Computed values

Cs3BiTe3 (C2/c) / r2SCAN+rVV10 / computed band gap E_g 1.56 eV